Simulation summary

| compound | space group | case | theory | remark | result |
|---|---|---|---|---|---|
| GaSb<sub>0.889</sub>As<sub>0.111</sub> | #216 | chemically disordered alloy | r²SCAN+rVV10 | - | alloy mixing energy E<sub>mix</sub> 9.0 meV per atom; interaction parameter Ω 0.183 eV per shared site; mass density 5.58 g cm⁻³; V/V<sub>Vegard</sub> − 1 0.0 % |
| cubic ZnTe | - | nitrogen-nitrogen pair (N<sub>Te</sub>–N<sub>Te</sub>) | HSE | - | complex binding energy (isolated defects minus complex) for (N<sub>Te</sub>–N<sub>Te</sub>)<sup>-2</sup> from N<sub>Te</sub><sup>-1</sup> + N<sub>Te</sub><sup>-1</sup> -0.66 eV |
| SrSc<sub>0.5</sub>Tb<sub>1.5</sub>S<sub>4</sub> | #62 | chemically disordered alloy | r²SCAN | - | alloy mixing energy E<sub>mix</sub> 7.7 meV per atom; interaction parameter Ω 0.143 eV per shared site; mass density 4.71 g cm⁻³; V/V<sub>Vegard</sub> − 1 0.1 % |
| m-HfO<sub>2</sub> | - | indium-carbon pair (In<sub>Hf</sub>–C<sub>O</sub>) | PBE0 | the host may rearrange around C_O–In_Hf(+2) | metastable charge-state transition level (+2/+1) referenced to the VBM 3.53 eV |
| hexagonal Hf-Zr-Zn compound HfZrZn<sub>6</sub>(0001) slab | #187 | terminated by HfZn<sub>3</sub> over ZrZn<sub>3</sub> | r²SCAN | - | work function Φ 3.95 eV |
| orthorhombic bismuth tungsten oxide Bi<sub>2</sub>WO<sub>6</sub> | #41 | oxygen vacancy defect, 8b (0.23, 0.25, 0.71) | r²SCAN with HSE06 band edges | further charges may be stable; By its imaginary polar vibration the perfect crystal would distort at 0 K, and these numbers are for the undistorted form | ZPL for capture of a valence-band hole (initial charge state 0) 2.53 eV; relaxation energy for hole capture in charge state 0 0.96 eV; average vibrational quantum for hole capture by a center of charge 0 33 meV; lower limit on the Huang–Rhys factor for hole capture by a center of charge 0 29.2; classical hole capture barrier (q = 0) 0.64 eV; vertical emission energy for radiative hole capture by the 0 state 1.57 eV |
| orthorhombic LiZn(CO<sub>3</sub>)(OH) | #31 | lithium antisite on the zinc site | r²SCAN with HSE06 band edges | further charges may be stable | number of unpaired electrons in the 0 charge state 1; number of unpaired electrons in the -1 charge state 0.00 |
| diamond cubic Si | - | silicon-arsenic pair (Si<sub>i</sub>–As<sub>Si</sub>) | HSE | As_Si–Si_i(0) has rearranged away from the named sites; As_Si–Si_i(-1) has rearranged away from the named sites | charge-state transition level (0/-1) referenced to the VBM 0.80 eV; charge-state transition level (0/-1) under the CBM 0.35 eV |
| orthorhombic Ce-Tl compound Ce<sub>3</sub>Tl<sub>5</sub>(111) slab | #63 | terminated by Tl over Tl and Ce | r²SCAN | - | isotropic surface stress f (tensile positive) 0.8 N/m |
| tetragonal Sc-Mg-Ti compound Sc<sub>2</sub>MgTi(100) slab | #123 | terminated by Mg (out of MgTi) over 2 Sc and, on the other side, terminated by Ti (out of MgTi) over 2 Sc | r²SCAN | - | average surface energy 1.45 J/m2; directionally averaged mean tensile surface stress f 1.1 N/m |
| Y(BH4)3 | Fm-3c | B vacancy | HSE | - | charge-state transition level (+1/0) referenced to the VBM 4.90 eV; charge-state transition level (+1/0) under the CBM 0.99 eV; charge-state transition level (0/-1) referenced to the VBM 5.03 eV; charge-state transition level (0/-1) under the CBM 0.86 eV |
| cubic cadmium beryllium selenide Cd<sub>3</sub>BeSe<sub>4</sub>(110) slab | #215 | terminated by Se over 2 Cd, from the bulk band edges | r²SCAN+rVV10 | - | ionization potential (IP) 6.01 eV |